amorphous In-Ga oxide (In:Ga = 1:5), O atom (of a hydroxyl; neighbours Ga at 1.92 Å (which has 5 O), In at 2.12 Å (5 O); H at 0.968 Å; 0.97 Å from the defect) at an O vacancy holding two H (charge +2; as one H on metal and a hydroxyl; the missing O was bonded to 3 Ga; nearest metals Ga at 1.9 Å, Ga at 1.9 Å, Ga at 3.1 Å, Ga at 3.8 Å and Ga at 3.9 Å) / r2SCAN (remark: such values missed their lab check; a learned potential made the glass; the sign means little, as η is near 1) / quadrupole coupling C_Q of ¹⁷O -5.88 MHz / field-gradient asymmetry η 0.93
amorphous In-Ga-Zn-O (In:Ga:Zn = 4:1:1), O atom (bonded to 2 Ga and 1 Zn; to 2 Ga and 2 Zn without the defect; 3.95 Å from the defect) at interstitial H (charge -1; as a hydroxyl; nearest metals Ga at 2.5 Å, Ga at 2.5 Å, In at 2.6 Å, In at 2.7 Å and In at 2.8 Å) / r2SCAN (remark: such values missed their lab check; a learned potential made the glass; the structure isn't a minimum in HSE06; metals trap two of the electrons, and in HSE06 such forms are almost never as stable as charge +1; the sign means little, as η is near 1) / quadrupole coupling C_Q of ¹⁷O 4.52 MHz / field-gradient asymmetry η 0.98
amorphous ternary oxide containing indium and gallium in a mole ratio of 3 to 1, O atom (bonded to 3 In and 1 Ga; to 4 In without the defect; 3.07 Å from the defect) at interstitial H (charge -1; as a hydroxyl; nearest metals In at 2.5 Å, In at 2.5 Å, In at 2.6 Å, In at 2.8 Å and In at 3.2 Å) / HSE06 on r2SCAN geometries (remark: such values missed their lab check; a learned potential made the glass; metals trap two of the electrons, and in HSE06 such forms are almost never as stable as charge +1; includes a lasting rearrangement of the glass) / quadrupole coupling C_Q of ¹⁷O -3.22 MHz
amorphous Ga-Zn oxide (Ga:Zn = 1:5), O atom (bonded to 1 Ga and 3 Zn; 3.14 Å from the defect) at an O vacancy holding one H (charge +1; as H on metal; the missing O was bonded to 4 Zn; nearest metals Zn at 1.8 Å, Zn at 1.9 Å, Zn at 2.6 Å, Zn at 2.7 Å and Zn at 3.1 Å) / HSE06 on r2SCAN geometries (remark: such values missed their lab check; a learned potential made the glass) / quadrupole coupling C_Q of ¹⁷O -3.58 MHz
amorphous In-Ga-Zn-O (In:Ga:Zn = 1:4:1), O atom (bonded to 3 Ga; 3.65 Å from the defect) (the lower in coupling of 2 such) at an O vacancy holding two H (charge +2; as one H on metal and a hydroxyl; the missing O was bonded to 2 Ga and 1 Zn; nearest metals Ga at 1.9 Å, Ga at 2.2 Å, Zn at 2.6 Å, Ga at 3.0 Å and Ga at 3.6 Å) / HSE06 on r2SCAN geometries (remark: such values missed their lab check; a learned potential made the glass) / quadrupole coupling C_Q of ¹⁷O 6.09 MHz
amorphous ternary oxide containing indium and zinc in a mole ratio of 2 to 1, O atom (bonded to 1 In and 3 Zn at 1.97 to 2.11 Å), sample 4, generated by quenching, no defect introduced / LAK on r2SCAN geometries (remark: such values missed their lab check; a learned potential made the glass) / quadrupole coupling C_Q of ¹⁷O 2.06 MHz
amorphous In-Zn oxide (In:Zn = 5:1), O atom (of a hydroxyl; neighbours In at 2.23 Å (which has 5 O), In at 2.23 Å (5 O), In at 2.27 Å (6 O); H at 0.988 Å; 0.99 Å from the defect) at interstitial H (charge +1; as a hydroxyl; nearest metals In at 2.6 Å, In at 2.8 Å, In at 2.9 Å, In at 2.9 Å and In at 3.1 Å) / LAK on r2SCAN geometries (remark: such values missed their lab check; a learned potential made the glass) / quadrupole coupling C_Q of ¹⁷O -5.61 MHz / field-gradient asymmetry η 0.17
amorphous ternary oxide containing gallium and zinc in a mole ratio of 2 to 1, O atom (bonded to 2 Ga and 1 Zn; 3.50 Å from the defect) at interstitial H (charge +1; as a hydroxyl; nearest metals Zn at 2.3 Å, Ga at 2.4 Å, Ga at 2.9 Å, Zn at 3.0 Å and Ga at 3.1 Å) / HSE06 on r2SCAN geometries (remark: such values missed their lab check; a learned potential made the glass; includes a lasting rearrangement of the glass) / quadrupole coupling C_Q of ¹⁷O 6.03 MHz
amorphous Ga2O3, O atom (bonded to 3 Ga; 3.33 Å from the defect) at an O vacancy (charge +2; the missing O was bonded to 3 Ga; nearest metals Ga at 1.6 Å, Ga at 2.5 Å, Ga at 2.7 Å, Ga at 3.2 Å and Ga at 3.3 Å) / r2SCAN (remark: such values missed their lab check; a learned potential made the glass) / quadrupole coupling C_Q of ¹⁷O 5.75 MHz / field-gradient asymmetry η 0.59
amorphous In-Ga-Zn-O (In:Ga:Zn = 1:2:1), O atom (bonded to 1 In and 2 Ga; 3.63 Å from the defect) at interstitial H (charge +1; as a hydroxyl; nearest metals Ga at 2.3 Å, Ga at 2.6 Å, In at 2.7 Å, Ga at 2.8 Å and In at 3.0 Å) / HSE06 on r2SCAN geometries (remark: such values missed their lab check; a learned potential made the glass) / quadrupole coupling C_Q of ¹⁷O 5.80 MHz
amorphous ternary oxide containing indium and gallium in a mole ratio of 1 to 2, O atom (bonded to 1 In and 2 Ga; to 3 Ga without the defect; 3.82 Å from the defect) at an O vacancy (charge +2; the missing O was bonded to 2 Ga; nearest metals Ga at 1.9 Å, Ga at 2.7 Å, Ga at 2.8 Å, In at 2.8 Å and Ga at 3.1 Å) / HSE06 on r2SCAN geometries (remark: such values missed their lab check; a learned potential made the glass) / quadrupole coupling C_Q of ¹⁷O 3.82 MHz
amorphous ternary oxide containing gallium and zinc in a mole ratio of 1 to 1, O atom (bonded to 4 Zn; 3.13 Å from the defect) at an O vacancy holding two H (charge 0; as two H on metals; the missing O was bonded to 2 Ga and 1 Zn; nearest metals Ga at 1.8 Å, Zn at 2.0 Å, Zn at 3.0 Å, Zn at 3.1 Å and Ga at 3.2 Å) / LAK on r2SCAN geometries (remark: such values missed their lab check; a learned potential made the glass; includes a lasting rearrangement of the glass) / quadrupole coupling C_Q of ¹⁷O -2.38 MHz
amorphous ternary oxide containing indium and gallium in a mole ratio of 2 to 1, O atom (bonded to 2 In and 1 Ga; 3.20 Å from the defect) at interstitial H (charge -1; as a hydroxyl; nearest metals In at 2.6 Å, In at 2.6 Å, In at 2.8 Å, In at 2.9 Å and In at 3.3 Å) / LAK on r2SCAN geometries (remark: such values missed their lab check; a learned potential made the glass; metals trap two of the electrons, and in HSE06 such forms are almost never as stable as charge +1) / quadrupole coupling C_Q of ¹⁷O 5.47 MHz
amorphous ternary oxide containing indium and gallium in a mole ratio of 1 to 1, O atom (bonded to 2 In and 1 Ga; to 2 In and 2 Ga without the defect; 1.69 Å from the defect) at an O vacancy (charge +2; the missing O was bonded to 2 In and 1 Ga; nearest metals In at 1.9 Å, In at 2.3 Å, Ga at 2.6 Å, Ga at 3.1 Å and In at 3.2 Å) / HSE06 on r2SCAN geometries (remark: such values missed their lab check; a learned potential made the glass) / quadrupole coupling C_Q of ¹⁷O -1.66 MHz
amorphous ternary oxide containing indium and zinc in a mole ratio of 1 to 2, O atom (bonded to 3 In and 1 Zn; 3.14 Å from the defect) at interstitial H (charge -1; as H on metal; nearest metals Zn at 1.6 Å, Zn at 1.8 Å, Zn at 2.5 Å, In at 2.9 Å and Zn at 3.3 Å) / r2SCAN (remark: such values missed their lab check; a learned potential made the glass; usually not the lowest form at this charge) / quadrupole coupling C_Q of ¹⁷O -1.99 MHz / field-gradient asymmetry η 0.54
melt-quenched amorphous InGaZnO4 (quench rate 3 K/ps), O atom (bonded to 1 In, 1 Ga and 2 Zn; 3.72 Å from the defect) at interstitial H (charge -1; as H on metal; nearest metals Ga at 1.8 Å, In at 1.9 Å, Ga at 2.6 Å, In at 2.8 Å and Zn at 3.5 Å) / LAK on r2SCAN geometries (remark: such values missed their lab check; a learned potential made the glass; usually not the lowest form at this charge; includes a lasting rearrangement of the glass) / quadrupole coupling C_Q of ¹⁷O 2.52 MHz
amorphous ternary oxide containing indium and zinc in a mole ratio of 1 to 5, O atom (bonded to 4 Zn; 2.91 Å from the defect) at an O vacancy holding two H (charge +2; as one H on metal and a hydroxyl; the missing O was bonded to 2 In and 2 Zn; nearest metals Zn at 1.8 Å, In at 2.4 Å, In at 2.4 Å, Zn at 2.8 Å and Zn at 3.6 Å) / r2SCAN (remark: such values missed their lab check; a learned potential made the glass) / quadrupole coupling C_Q of ¹⁷O -1.83 MHz / field-gradient asymmetry η 0.19
amorphous In-Ga-Zn-O (In:Ga:Zn = 5:1:3), O atom (bonded to 2 In and 2 Zn; 2.66 Å from the defect) at interstitial H (charge -1; as H on metal; nearest metals Zn at 1.7 Å, Zn at 1.9 Å, In at 2.3 Å, Ga at 2.4 Å and Zn at 3.1 Å) / r2SCAN (remark: such values missed their lab check; a learned potential made the glass; usually not the lowest form at this charge) / quadrupole coupling C_Q of ¹⁷O 2.66 MHz / field-gradient asymmetry η 0.67
amorphous In-Ga-Zn-O (In:Ga:Zn = 2:1:3), O atom (bonded to 1 In, 1 Ga and 1 Zn; 3.71 Å from the defect) at an O vacancy (charge 0; the missing O was bonded to 1 Ga and 2 Zn; nearest metals Ga at 1.4 Å, Zn at 1.5 Å, Zn at 2.1 Å, Zn at 3.1 Å and In at 3.5 Å) / r2SCAN (remark: such values missed their lab check; a learned potential made the glass) / quadrupole coupling C_Q of ¹⁷O 3.64 MHz / field-gradient asymmetry η 0.32
amorphous In-Ga-Zn oxide (In:Ga:Zn = 10:1:1), O atom (bonded to 4 In; 3.57 Å from the defect) at an O vacancy (charge 0; the missing O was bonded to 3 In and 1 Ga; nearest metals Ga at 1.5 Å, In at 2.2 Å, In at 2.2 Å, In at 2.8 Å and In at 3.6 Å) / LAK on r2SCAN geometries (remark: such values missed their lab check; a learned potential made the glass; the structure isn't a minimum in HSE06; includes a lasting rearrangement of the glass; the sign means little, as η is near 1) / quadrupole coupling C_Q of ¹⁷O 0.47 MHz
amorphous In-Ga-Zn-O (In:Ga:Zn = 5:1:6), O atom (bonded to 1 In and 3 Zn; 3.83 Å from the defect) at an O vacancy holding one H (charge -1; as H on metal; the missing O was bonded to 1 In and 2 Zn; nearest metals Zn at 1.9 Å, Zn at 2.0 Å, In at 2.4 Å, In at 2.7 Å and Zn at 2.8 Å) / r2SCAN (remark: such values missed their lab check; a learned potential made the glass; metals trap two of the electrons, and in HSE06 such forms are almost never as stable as charge +1) / quadrupole coupling C_Q of ¹⁷O -1.74 MHz / field-gradient asymmetry η 0.52
amorphous In-Ga-Zn-O (In:Ga:Zn = 2:3:1), O atom (bonded to 1 In, 1 Ga and 1 Zn; 3.59 Å from the defect) at an O vacancy holding one H (charge +1; as H on metal; the missing O was bonded to 2 In and 1 Ga; nearest metals Ga at 1.9 Å, In at 1.9 Å, In at 2.5 Å, Ga at 2.9 Å and Zn at 3.0 Å) / LAK on r2SCAN geometries (remark: such values missed their lab check; a learned potential made the glass) / quadrupole coupling C_Q of ¹⁷O -4.84 MHz
amorphous In-Ga-Zn-O (In:Ga:Zn = 3:1:1), O atom (bonded to 4 In; 3.39 Å from the defect) at an O vacancy (charge 0; the missing O was bonded to 3 In; nearest metals In at 1.7 Å, In at 1.9 Å, In at 2.0 Å, In at 3.6 Å and Zn at 3.7 Å) / HSE06 on r2SCAN geometries (remark: such values missed their lab check; a learned potential made the glass) / quadrupole coupling C_Q of ¹⁷O -1.47 MHz
amorphous In-Ga-Zn-O (In:Ga:Zn = 1:3:2), O atom (bonded to 2 Ga and 1 Zn; 3.56 Å from the defect) at an O vacancy holding one H (charge +1; as H on metal; the missing O was bonded to 1 Ga and 3 Zn; nearest metals Zn at 1.9 Å, Zn at 1.9 Å, Ga at 2.4 Å, Zn at 3.0 Å and Ga at 3.4 Å) / LAK on r2SCAN geometries (remark: such values missed their lab check; a learned potential made the glass) / quadrupole coupling C_Q of ¹⁷O -4.08 MHz